DFT-r2SCAN run on Ca2La3Pd4 (P2_1/c, #14) finished: volume = 26.4 Å³/atom
DFT-r2SCAN run on GeRhTe (P2_1, #4) finished: energy above hull = 105 meV/atom, cohesive energy = 4.28 eV/atom, density = 8.33 g/cm³, formation energy with spin-orbit coupling = -0.409 eV/atom
r2SCAN+rVV10 run on Y6Pt2Te3Se (C2/m) finished: mean Bader basin volume (Y) = 16.2 Å³, mean Bader basin volume (Pt) = 36.4 Å³, mean Bader basin volume (Te) = 40.3 Å³, mean Bader basin volume (Se) = 32.6 Å³
DFT-r2SCAN run on Y2Ir3Si (P63/mmc) finished: mean Bader basin volume (Y) = 13.8 Å³, mean Bader basin volume (Ir) = 21.3 Å³, mean Bader basin volume (Si) = 12.4 Å³
DFT-r2SCAN run on CuRhSe2 (P2_1/m, #11) finished: volume = 20.8 Å³/atom
r2SCAN+U+rVV10 run on manganese(II) fluorosulfate (MnS2O6F2) (P-3, #147) finished: elastic constant (C11) = 43.8 GPa, elastic constant (C12) = 3.4 GPa, elastic constant (C13) = 14.9 GPa, elastic constant (C33) = 27.9 GPa, elastic constant (C44) = 14.4 GPa, elastic constant (C14) = -6.5 GPa
r2SCAN+rVV10 run on CsCuSe3Zr (Cmcm, #63) finished: bulk over shear modulus = 1.51, longitudinal sound speed = 3.68 km/s, transverse sound speed = 2.18 km/s, mean sound speed = 2.42 km/s, Debye temperature = 242 K, minimum lattice thermal conductivity = 0.51 W/(m K)
DFT-r2SCAN run on Au4Cu2Ga (I4/mmm, #139) finished: electrons per atom (filled shells, Ga 4p) = 2.7, band centre from the Fermi level (filled shells, Ga 4p) = -4.56 eV
r2SCAN+rVV10 shifted to the HSE06 gap run on BiCl8Pb2Rb (P2/m, #10) finished: onset of direct absorption at 1 per μm = 4.03 eV, calculated onset above band gap = 0.40 eV, onset of direct absorption at 10 per μm = 4.20 eV, direct absorption at 589 nm = 0.00 per μm, efficiency of an ideal solar cell 0.5 μm thick by direct absorption = 0.0 %
r2SCAN+U run on beta-manganese(IV) oxide (P4_2/mnm, #136) finished: elastic constant (C11) = 307 GPa, elastic constant (C12) = 254 GPa, elastic constant (C13) = 157 GPa, elastic constant (C33) = 509 GPa, elastic constant (C44) = 162 GPa, elastic constant (C66) = 257 GPa
DFT-r2SCAN run on In2MnPd5 (Fmmm, #69) finished: states at the Fermi level = 0.31 per eV per atom
DFT-r2SCAN run on Co7Ga2Y3 (R-3m, #166) finished: elastic constant (C11) = 183 GPa, elastic constant (C12) = 89.0 GPa, elastic constant (C13) = 76.8 GPa, elastic constant (C33) = 224 GPa, elastic constant (C44) = 49.8 GPa, elastic constant (C14) = 13.6 GPa
r2SCAN+rVV10 run on C10H10N2O6 (P2_1/c, #14) finished: energy of formation = -0.46 eV/atom
r2SCAN+rVV10 run on CaNa2NpTe4 (P2/m, #10) finished: mean electron mass = 2.90 m_e
r2SCAN+rVV10 run on C16H12CdN10S2 (P-1, #2) finished: gap slope with pressure = -82.7 meV/GPa, calculated gap slope with log volume = 1.14 eV, calculated least direct gap slope with log volume = 0.89 eV, hydrostatic bulk modulus = 13.8 GPa
DFT-r2SCAN run on Au3MgPd4 (I4/mmm, #139) finished: nearest neighbours (Mg–Pd) = 2.78 Å, nearest neighbours (Pd–Au) = 2.78 Å
r2SCAN+U run on Fe(PO4)F (C2/c) finished: log moment slope with log volume = 1.11, hydrostatic bulk modulus = 14.9 GPa
r2SCAN+rVV10 shifted to the HSE06 gap run on AlBa3ClS4 (Pnma, #62) finished: refractive index at long wavelengths = 2.09, electronic permittivity = 4.38, refractive index at 589 nm = 2.16, birefringence at long wavelengths = 0.036, birefringence at 589 nm = 0.040, Abbe number = 23
r2SCAN+rVV10 run on Bi4O3Sr10 (I4/mmm, #139) finished: interband ε2 (3 eV) = 9.6, interband ε2 (5 eV) = 6.2
r2SCAN+U+rVV10 run on molybdenum dichloride (MoCl2) (Cmce, #64) finished: energy of formation = -0.84 eV/atom; vs experiment: formation enthalpy = -67.4 kcal/mol (298 K)
DFT-r2SCAN run on La2Rh2Zn15 (R-3m, #166) finished: interband ε2 (0.5 eV) = 116, interband ε2 (0.75 eV) = 90, interband ε2 (1 eV) = 55, interband ε2 (1.25 eV) = 36, interband ε2 (1.5 eV) = 27, interband ε2 (2 eV) = 18
DFT-r2SCAN run on HIn2Pt6 (Fm-3m, #225) finished: nearest neighbours (Pt–H) = 2.04 Å, nearest neighbours (Pt–In) = 2.86 Å
DFT-r2SCAN run on K2Ag2GeS4 (Fddd) finished: gap slope with pressure = 4.4 meV/GPa, calculated gap slope with log volume = -0.11 eV, calculated least direct gap slope with log volume = -0.11 eV, hydrostatic bulk modulus = 24.4 GPa
r2SCAN+rVV10 run on GaSe3Si (C2/m, #12) finished: calculated least direct gap = 1.94 eV
r2SCAN+U run on Ag3Mn4O12Sr (Im-3, #204) finished: absorption of a small sphere in water (400 to 700 nm) = 14 μm²/μm³, absorption of a small sphere in water (700 to 1350 nm) = 15 μm²/μm³
DFT-r2SCAN run on Sc2Mg3Zn2 (Cmmm) finished: mean Bader charge (Sc) = 1.31 e, mean Bader charge (Mg) = 0.15 e, mean Bader charge (Zn) = -1.54 e
DFT-r2SCAN run on ordered Au2In0.5Ga0.5Sn (Imma, #74) finished: electrons per atom (filled shells, Ga 4s) = 1.5, band centre from the Fermi level (filled shells, Ga 4s) = -5.90 eV, electrons per atom (filled shells, Ga 4p) = 2.0, band centre from the Fermi level (filled shells, Ga 4p) = -3.80 eV, electrons per atom (filled shells, Sn 5s) = 1.7, band centre from the Fermi level (filled shells, Sn 5s) = -6.93 eV
DFT-r2SCAN run on TiMoCr4 (F-43m) finished: interband ε2 (0.5 eV) = 59, interband ε2 (0.75 eV) = 37, interband ε2 (1 eV) = 29, interband ε2 (1.25 eV) = 38, interband ε2 (1.5 eV) = 38, interband ε2 (2 eV) = 53
r2SCAN+rVV10 run on F2O2Sn3 (Pnma, #62) finished: gap slope with pressure = -256 meV/GPa, calculated gap slope with log volume = 3.86 eV, calculated least direct gap slope with log volume = 3.27 eV, hydrostatic bulk modulus = 15.1 GPa
r2SCAN+rVV10 run on InNSr2 (Cmcm, #63) finished: volume = 25.6 Å³/atom
DFT-r2SCAN run on C3MoV2W (Cm, #8) (remark: metallic, and in good metals electrons carry most of the heat) finished: bulk over shear modulus = 1.56, longitudinal sound speed = 7.29 km/s, transverse sound speed = 4.28 km/s, mean sound speed = 4.75 km/s, Debye temperature = 644 K, minimum lattice thermal conductivity = 1.8 W/(m K)
r2SCAN+rVV10 run on AlNPr3 (Pm-3m, #221) finished: bulk modulus = 80 GPa